{"compound": "bare W(110)", "system": "H2O adsorbed on a full inhibitor layer of benzenethiol (bound by PhSH → C6H5S* + ½ H2; 2.0 per nm²), 1.48 nm² cell", "method": "transition-state theory on optB88-vdW//r2SCAN+rVV10", "remark": "r2SCAN+rVV10 missed its lab check on layers' densities and losses", "activation energy for molecular desorption from the Arrhenius equation at 250 °C [eV]": 0.20, "decadic logarithm of the molecular desorption rate constant in s⁻¹ at 150 °C": 12.1, "decadic logarithm of the molecular desorption rate constant in s⁻¹ at 250 °C": 12.5, "decadic logarithm of the molecular desorption rate constant in s⁻¹ at 350 °C": 12.8, "decadic logarithm of the molecular desorption rate constant in s⁻¹ at 450 °C": 13.0}
{"compound": "a-HfO₂ (6.7 OH/nm²)", "system": "reaction Hf(NEtMe)4 → HfC12H32N4(H)* (in which the surface's O-H bond parts, with what it took from the surface in brackets; Hf(NEtMe)4 = tetrakis(ethylmethylamido)hafnium) at a full inhibitor layer of bis(dimethylamino)dimethylsilane (bound by SiMe2(NMe2)2 + H* → SiC4H12N* + C2H7N; 1.7 per nm²), 1.19 nm² supercell", "method": "optB88-vdW//r2SCAN+rVV10", "remark": "not checked against measurements; one patch of a glass that a learned potential made", "apparent barrier (transition state vs. separated reactants) [eV]": -0.78, "ΔETS, inhibited minus uninhibited surface, each at its best site [eV]": 0.96}
{"compound": "bare TiN(100)", "system": "bis(ethylcyclopentadienyl)ruthenium adsorbed on a full inhibitor layer of pentanenitrile (bound by BuCN → C5H8N* + ½ H2; 2.8 per nm²), less one molecule per cell,, 1.78 nm² cell", "method": "optB88-vdW//r2SCAN+rVV10", "remark": "not checked against measurements; its electronic state is in doubt", "molecular adsorption energy, E(surface + molecule) − E(surface) − E(molecule) [eV]": -1.61}
{"compound": "amorphous SiO2 with 4.1 OH per nm²", "system": "reaction O-H* + MoO2Cl2 → O-MoO2Cl* + HCl at a full inhibitor layer of phenylphosphonic acid (bound by PhPO3H2 + OH* → PC6H6O3* + H2O; 3.4 per nm²), less one molecule per cell,, 1.45 nm² cell", "method": "optB88-vdW//r2SCAN+rVV10", "remark": "not checked against measurements; one patch of a glass that a learned potential made; the slab has a lower form", "apparent barrier (transition state vs. separated reactants) [eV]": 0.07, "activation barrier from the adsorbed state [eV]": 1.49, "reaction energy with the products still adsorbed, referenced to the separated reactants [eV]": 0.04, "reaction energy between isolated reactants and isolated products [eV]": 0.07}